First-principles data

HgCdSbBr (space group Pmma) by r2SCAN+rVV10 -> energy of formation -0.36 eV per atom
NaGaO2 (space group R-3m) by r2SCAN+rVV10 -> density 5.12 g/cm³, energy above competing phases -115 meV/atom, cohesive energy 4.57 eV/atom [measured: NaGaO2 (β-NaFeO2 type, Pna21): density = 3.91 g/cm³]
Lu2O2S (space group P-3m1) by r2SCAN+D4 -> bulk modulus 139 GPa
Tm4Zr3O12 (space group P-1) by r2SCAN (remark: 4f moments left out) -> net moment 0.00 μB per atom
CuCrP2S6 (space group C2/c) by HSE06 -> computed least direct gap 1.89 eV
Ba3Ir2Zn7 (space group I4/mmm) by r2SCAN+rVV10 -> energy of formation -0.27 eV per atom
BaAg2PbS3 (space group P21/c) by r2SCAN+rVV10 -> energy of the cheapest swap of two unlike atoms -0.18 eV
arsenopyrite-type RuSbTe by r2SCAN+rVV10 -> density 8.80 g/cm³, energy above competing phases 16 meV/atom, cohesive energy 4.37 eV/atom [measured: density = 8.87 g/cm³ (arsenopyrite type, 298 K, X-ray density)]
AgCuZnSiTe4 (space group I-4) by HSE06 -> computed least direct gap 1.64 eV, density 5.66 g/cm³, energy above competing phases -14 meV/atom
C6H6ON2S2 (space group P21/c) by r2SCAN+rVV10 -> net moment 0.00 μB per atom
Dy3CoO6 (space group Cmc21) by r2SCAN -> volume 13.2 Å³ per atom
ZnAl2S4 (space group Fd-3m) by r2SCAN -> density 3.27 g/cm³, energy above competing phases -27 meV/atom, cohesive energy 4.12 eV/atom [measured: density = 3.3 g/cm³ (spinel, experimental density)]
TaIr8As23 (space group Pm) by r2SCAN -> volume 19.5 Å³ per atom
CdGa4Sb4S (space group R3m) by r2SCAN -> density 5.36 g/cm³, energy above competing phases 8 meV/atom, cohesive energy 2.89 eV/atom
Mn3Co (space group Cmcm), (131) surface by r2SCAN -> work function 3.84 eV
Sc4HfN5 (space group I4/m), (001) surface by r2SCAN -> work function 2.29 eV
Tm6CoBi2 (space group P-62m) by r2SCAN -> bulk modulus 65 GPa
YRh3 (space group P63/mmc), (10-13) surface by r2SCAN+rVV10 -> surface energy 2.37 J/m²
Ta5Nb5Mo2 (space group C2/m) by r2SCAN -> volume 17.6 Å³ per atom
LuScSi (space group I4/mmm) by r2SCAN -> largest atomic moment 0.22 μB, magnetisation 0.12 T, size of the spin polarisation at Fermi level 41 %, lead of parallel spins over the best other order 10 meV per magnetic atom
AuBi (space group Pmma) by r2SCAN+rVV10 -> net moment 0.00 μB per atom
Sc4ZrO (space group C2/c) by r2SCAN -> largest atomic moment 0.12 μB, magnetisation 0.00 T, size of the spin polarisation at Fermi level 0.00 %, lead of parallel spins over the best other order -5 meV per magnetic atom
CaEuN2 (space group C2/m) by the free ion's multiplets -> free f ion's effective moment at 300 K 3.1 μB
YNi4B (space group P6/mmm) by r2SCAN -> volume 12.2 Å³ per atom